We ran r2SCANh on CuNbO3 (R3c) and found that its E_form is -2.12 eV/atom.
When AgSc2O2(PO4) (P4_2/mcm) is calculated with r2SCAN+rVV10, the E_form is -2.72 eV/atom.
When MnTiIrO6 (P312) is calculated with r2SCAN+U, the E_form is -1.94 eV/atom.
We ran r2SCAN on Mo3Ge2 (P4/mbm) and found that its E_form is 0.10 eV/atom.
When Os2VGe (Fm-3m) is calculated with r2SCAN, the E_form is -0.13 eV/atom.
When CsRb2TlAt4 (P4/mmm) is calculated with r2SCAN+rVV10, the E_form is -1.29 eV/atom.
When Ti3Te7 (C2/m) is calculated with r2SCAN+rVV10, the E_form is -0.74 eV/atom.
When GdSc3O6 (P2_12_12_1) is calculated with r2SCAN, the E_form is -3.80 eV/atom.
When Ti2RuO (Cmcm) is calculated with r2SCAN, the E_form is -1.66 eV/atom.
When MgPdCu (P2_1/m) is calculated with r2SCAN, the E_form is -0.45 eV/atom.
We ran r2SCAN+rVV10 on germanium carbide (P2_1/m) and found that its E_form is 0.11 eV/atom.
When Pt3AgO (P2/m) is calculated with r2SCAN, the E_form is -0.15 eV/atom.
We ran r2SCAN on TiNiPd6Te (I4/mmm) and found that its E_form is -0.38 eV/atom.
We ran vdW-DF3-opt2 on TiNbSe2 (P63/mmc) and found that its E_form is -0.91 eV/atom.
When Ga2SnO3 (P-3m1) is calculated with r2SCAN+rVV10, the E_form is -1.44 eV/atom.
When Ag3PtSbTe4 (Pbca) is calculated with r2SCAN+rVV10, the E_form is -0.17 eV/atom.
We ran r2SCAN on V5W4Si7 (I222) (spin-unpolarized) and found that its E_form is -0.38 eV/atom.
When ZrRuP2 (C2/m) is calculated with r2SCAN+rVV10, the E_form is -0.83 eV/atom.
As measured, FeO (wustite, NaCl type, Fm-3m) has a formation enthalpy of -266.5 kJ/mol, or -1.381 eV/atom (298 K). We ran r2SCAN on ferrous oxide (P2_1/c) and found that its E_form is -1.25 eV/atom.
When K2Fe2O(BO3)2 (P321) is calculated with r2SCAN+U+rVV10, the E_form is -2.18 eV/atom.
When Sc2BeSi3 (Fmmm) is calculated with r2SCAN, the E_form is -0.59 eV/atom.
When Ti7Ge (Cm) is calculated with r2SCAN, the E_form is -0.21 eV/atom.
When Tc3Mn2C (P4_132) is calculated with r2SCAN, the E_form is -0.08 eV/atom.
We ran r2SCAN+U on SrMnGa2O6 (C2/c) and found that its E_form is -2.34 eV/atom.
We ran rev-vdW-DF2 on Sb4Te2S (R-3m) and found that its E_form is -0.12 eV/atom.
When LaWO3 (Pnma) is calculated with HSE06, the E_form is -2.43 eV/atom.
We ran r2SCAN+U on Ni2Al2O5 (P-1) and found that its E_form is -2.42 eV/atom.
When Mo5Se8 (R3m) is calculated with r2SCAN+rVV10, the E_form is -0.41 eV/atom.
When YBe[BO3(OH)](OH) (P21) is calculated with r2SCAN+rVV10, the E_form is -2.54 eV/atom.
When SrTiInSi2 (P21/m) is calculated with r2SCAN, the E_form is -0.56 eV/atom.
We ran r2SCAN on Li16FeTi6NbSi8O39(O2) (Pm) and found that its E_form is -2.80 eV/atom.
We ran r2SCAN on Co4Sn5 (P-1) and found that its E_form is 0.07 eV/atom.